- Cd<sub>4</sub>Al<sub>2</sub>PNO<sub>4</sub> in Cm, monoclinic: MACE-MPA-0 (machine-learned potential) Hill-averaged shear modulus G<sub>H</sub> 28.26 GPa, Young's modulus E in the Hill approximation 77.77 GPa, highest Γ-point phonon frequency of the simulation cell 702.9 cm-1, formation energy referenced to the Cmc21 phases of Cd<sub>2</sub>AlNO<sub>2</sub> and Cd<sub>2</sub>AlPO<sub>2</sub> 18.46 meV atom⁻¹, Poisson's ratio (Voigt–Reuss–Hill average) 0.376, longitudinal wave velocity of the polycrystalline aggregate 5.129 km/s
- RuRhGaGe in F-43m, on the lattice of RuCoGaGe: MS2 DOS near E<sub>F</sub> (about ±0.2 eV) 0.207 states/eV per atom, average Fermi velocity 3.971 10⁵ m/s
- SrMg<sub>6</sub>Al<sub>2</sub> in P4/mmm, tetragonal: GGA-PBEsol atomic volume 24.0 Å³ per atom
- CaVZnF<sub>6</sub> in P312, trigonal: HSE06 hybrid DFT atomic volume 13.5 Å³ per atom